## Fe2LuSi2 in No. 139, (100) slab, 5.8-Å-thick slab
r²SCAN results
remark: doubtful
surface energy per unit area: 2.10 J/m^2

## LiCNS in No. 62, (010) slab, 3.6-Å-thick slab
GGA-PBEsol results
surface energy per unit area: 0.09 J/m^2

## Cu2BaP4 in No. 70, (010) slab, 7.5-Å-thick slab
HSE12s results
remark: doubtful: it includes the strain energy of another functional's geometry
surface energy per unit area: 0.74 J/m^2

## tritin tetraoxide (Sn3O4) in No. 55, (100) slab, 7.3-Å-thick slab
GGA-PBEsol results
surface energy per unit area: 0.25 J/m^2

## CdGa2GeO6 in C2/c, (001) surface, 5.2 Å film
r²SCAN results
surface energy per unit area: 0.98 J/m^2

## CuRbFCl2 in No. 140, (100) slab, 10.9-Å-thick slab
GGA-PBEsol results
surface energy per unit area: 0.20 J/m^2

## Al3AgY4 in No. 123, (110) slab, 7.5-Å-thick slab
PET-MAD-S 1.6 (machine-learned potential) results
surface energy per unit area: 1.17 J/m^2

## BiMnO3 in Pnma, (001) surface, 8.1 Å film
r2SCAN+rVV10 results
remark: doubtful: it includes the strain energy of another functional's geometry
surface energy per unit area: 0.96 J/m^2

## B4PAs2Sb in No. 8, (010) slab, 6.8-Å-thick slab
PET-MAD-S 1.6 (machine-learned potential) results
surface energy per unit area: 1.51 J/m^2

## Y2VAsO8 in I-4m2, (100) surface, 7.1 Å film
vdW-DF-cx results
remark: doubtful: it includes the strain energy of another functional's geometry
surface energy per unit area: 0.73 J/m^2

## WCa2O5 in No. 5, (001) slab, 10.7-Å-thick slab
BLYP results
remark: doubtful: it includes the strain energy of another functional's geometry
surface energy per unit area: 0.61 J/m^2

## CaIrB in C2/m, (100) surface, 10.5 Å film
LDA results
remark: doubtful: it includes the strain energy of another functional's geometry
surface energy per unit area: 2.22 J/m^2

## W2Ta in No. 12, (001) slab, 6.1-Å-thick slab
EAM (force field) results
surface energy per unit area: 2.67 J/m^2

## MoPd12 in Im-3, (001) surface, 7.3 Å film
HSE results
remark: doubtful: it includes the strain energy of another functional's geometry
surface energy per unit area: 1.59 J/m^2

## MnCa2N3 in No. 2, (001) slab, 11.5-Å-thick slab
HSE results
remark: doubtful: it includes the strain energy of another functional's geometry
surface energy per unit area: 0.96 J/m^2

## AlIn2BSb4 in No. 8, (010) slab, 8.6-Å-thick slab
PET-OMAD-S (machine-learned potential) results
surface energy per unit area: 0.36 J/m^2

## RuSrP in No. 129, (100) slab, 6.0-Å-thick slab
r2SCAN+SOC results
surface energy per unit area: 1.22 J/m^2

## ordered Hf0.5Ti0.5Se2 in No. 74, (110) slab, 7.7-Å-thick slab
MACE-MPA-0 (machine-learned potential) results
surface energy per unit area: 0.27 J/m^2

## CsBeBr3 in Cmc21, (010) surface, 7.1 Å film
MACE-MPA-0 (machine-learned potential) results
surface energy per unit area: 0.09 J/m^2

## Ga5NiSc6 in No. 65, (010) slab, 20.8-Å-thick slab
PET-OMat-S (machine-learned potential) results
surface energy per unit area: 1.06 J/m^2

## AgBS2 in C2/c, (001) surface, 6.9 Å film
GGA-PBEsol results
surface energy per unit area: 0.40 J/m^2

## Rh2TaHf3 in No. 123, (110) slab, 9.2-Å-thick slab
HSE results
remark: doubtful: it includes the strain energy of another functional's geometry
surface energy per unit area: 1.91 J/m^2

## 2H delafossite silver aluminium oxide, (10-10) slab, 5.0-Å-thick slab
r²SCAN results
surface energy per unit area: 0.98 J/m^2

## Al2VTi3N2 in No. 156, (11-20) slab, 7.3-Å-thick slab
GGA-PBEsol results
surface energy per unit area: 2.49 J/m^2